Computed values

- gaseous TeI, name: tellurium monoiodide: binary-encounter-Bethe (BEB) theory on Hartree-Fock orbitals with an ωB97M-V threshold (remark: not checked against measurements) σ_max (total electron-impact ionization) 10.7 Å², electron energy at the peak of the ionisation cross section 51 eV
- gas-phase reaction Sr(EtCp)2 → Sr(EtCp) + EtCp: a collision-limit estimate on ωB97M-V//PBE0-D3(BJ) (remark: not checked against measurements) log10 of an upper bound on the high-pressure rate constant in s⁻¹ at 200 °C -21.8, log10 of an upper bound on the high-pressure rate constant in s⁻¹ at 300 °C -14.5, log10 of an upper bound on the high-pressure rate constant in s⁻¹ at 400 °C -9.3
- Ruddlesden-Popper Ba3Ti2O7, (001) film at 0% biaxial strain, space group Fmm2, the ideal Ruddlesden-Popper cell's axes a ≤ b: DFT-PBEsol (remark: not checked against measurements; functionals disagree on how polar it is) average polar shift of Ti in the a direction 0.082 Å, b component of the average Ti polar displacement 0.082 Å, average polar displacement of Ti along c 0.000 Å
- tungsten in Im-3m, compressive loading in the [100] direction, uniaxial stress state: DFT-r2SCAN transverse strain perpendicular to the loading direction and to [010] at 0.8% compressive strain 0.2 %, transverse strain perpendicular to the loading direction and to [010] at 2% compressive strain 0.5 %, transverse strain perpendicular to the loading direction and to [010] at 4% compressive strain 1.1 %, transverse strain perpendicular to the loading direction and to [010] at 6% compressive strain 1.8 %, transverse strain perpendicular to the loading direction and to [010] at 8% compressive strain 2.5 %, transverse strain perpendicular to the loading direction and to [010] at 10% compressive strain 3.4 %
- clean Cu(111), trimethoxy(phenyl)silane adsorbed, A = 1.48 nm² per cell: r2SCAN+rVV10 change in the cell's dipole moment on adsorption (positive if its positive end points outward) 1.21 e Å, work function change ΔΦ on adsorption -1.48 eV, zero-point vibrational energy correction to E_ads -0.05 eV, harmonic ΔS of adsorption at 250 °C and 1 bar -217 J/(mol K)
- gaseous IrBr4⁻, anion of: iridium tetrabromide: ωB97M-V//ωB97X-D3(BJ) multiplicity of the most stable spin state 3
- substitutional W on the Ga site plus added H near the a-SiO2/a-InGaZnO4 heterointerface (interface model 2), 4.0 Å into the a-InGaZnO4 from interface 1: DFT-r2SCAN (remark: one site in one model; includes a wider rearrangement of the stack; an unsure charge correction; not checked against measurements) binding energy relative to interstitial H 5.0 Å into amorphous InGaZnO4, bound positive, Fermi level at the amorphous InGaZnO4 valence band edge -0.43 eV, Eb(H) referenced to H interstitial 5.0 Å inside a-InGaZnO4, bound > 0, EF = midgap of a-InGaZnO4 -0.43 eV, binding energy of H relative to interstitial H at 5.0 Å into the amorphous InGaZnO4, positive for bound, EF at the a-InGaZnO4 CBM -0.43 eV
- YAl3N4 in Cm, Sn incorporated on the Al sublattice (Sn_Al), ordered alloy, Wyckoff position 2a, coordinated by 4 N at an average distance of 1.96 Å: DFT-r2SCAN unpaired-spin count for q = +1 0.0, unpaired-spin count for q = 0 1, unpaired-spin count for q = -1 0.0
- dissociative electron ionisation of an isolated MoCl(CO) molecule into Mo(CO)⁺, atomic chlorine and 2 outgoing electrons: PBE0-D3(BJ)//ωB97X-D3(BJ) (remark: not checked against measurements) thermochemical threshold at 0 K 11.22 eV
- the second intermediate in the aqueous cleavage of the Hf-O bond of Hf(OH)3-OTi(OH)3 (a cluster model of doped or mixed HfO2) by HCl, 3 further explicit waters, etchant at 1 mol/L, its parts already together, a path on which the metal first binds the new group; at this point: with the bond whole and a new group other than water on the metal: B3LYP-D4/C-PCM Hf–O(leaving group) distance 2.213 Å, internuclear separation R(Hf–Cl) of the new bond 2.494 Å, angle between the newly formed bond and the leaving-group bond 92 °
- amorphous In-Ga oxide (In:Ga = 2:1), H atom (of a hydroxyl; nearest O at 0.994 and 1.78 Å; its O has Ga at 1.95 Å (which has 5 O), Ga at 2.03 Å (6 O), In at 2.32 Å (5 O)) at interstitial H (charge +1; as a hydroxyl; nearest metals Ga at 2.5 Å, Ga at 2.6 Å, Ga at 2.6 Å, In at 2.8 Å and In at 2.9 Å): DFT-r2SCAN (remark: such values missed their lab check, which had only other elements; a learned potential made the glass) quadrupolar coupling C_Q(²H) 0.206 MHz, electric field gradient asymmetry parameter 0.04
- the aqueous equilibrium [RuF5(H2O)]²⁻ ⇌ [RuF5(OH)]³⁻ + H⁺: ωB97M-V/C-PCM//B3LYP-D4 with no outer waters and a literature proton hydration energy (remark: the same calculation in ωB97M-V/SMD missed its lab check) ionisation constant pKa at 25 °C 15.8
- amorphous indium gallium oxide with an atomic In:Ga ratio of 1:5, O atom (neighbours Ga at 1.89 Å (which has 5 O), Ga at 2.04 Å (6 O), Ga at 2.08 Å (5 O), In at 2.09 Å (5 O); 2.72 Å from the defect) at an O vacancy (charge +1; the missing O was bonded to 2 In and 2 Ga; nearest metals Ga at 2.1 Å, In at 2.2 Å, In at 2.2 Å, Ga at 2.6 Å and Ga at 3.1 Å): LAK on r2SCAN geometries (remark: a learned potential made the glass; this form is never the stable one in HSE06) integrated s spin density within the atom's PAW sphere 0.006 electrons, p-orbital spin population in the atom's PAW sphere 0.054 electrons
- isolated system of one neutral titanium atom and one neutral yttrium atom, lowest state found, E(AB) − E(A) − E(B): scalar-relativistic LDA (remark: not checked against measurements) interaction potential at an internuclear distance of 0.25 Å 9022.4 eV, interaction potential at an internuclear distance of 0.3 Å 5954.3 eV, interaction potential at an internuclear distance of 0.35 Å 4090.0 eV, interaction potential at an internuclear distance of 0.4 Å 2806.6 eV, interaction potential at an internuclear distance of 0.45 Å 1996.1 eV, interaction potential at an internuclear distance of 0.5 Å 1467.7 eV
- anatase TiO2 supercell of 16 formula units with 2 Ga and 1 Mo substituting for Ti, space group P-4m2, lowest-energy configuration sampled, fully relaxed at zero pressure, a ≤ b in the parent anatase frame: PBEsol on r2SCAN+rVV10 geometries (remark: this method missed its lab check) optical dielectric constant along the a axis 6.54, electronic dielectric constant ε∞ along b 6.54, c-axis electronic dielectric constant 6.06
- amorphous indium gallium zinc oxide with an atomic ratio of In:Ga:Zn = 2:1:3, O atom (bonded to 1 In, 1 Ga and 2 Zn; 3.10 Å from the defect) at interstitial H (charge -1; as H on metal; nearest metals Zn at 1.6 Å, Zn at 1.9 Å, Zn at 2.1 Å, Zn at 2.3 Å and Zn at 3.0 Å): HSE06 on r2SCAN geometries (remark: such values missed their lab check; a learned potential made the glass; usually not the lowest form at this charge) nuclear quadrupole coupling constant C_Q of ¹⁷O -1.23 MHz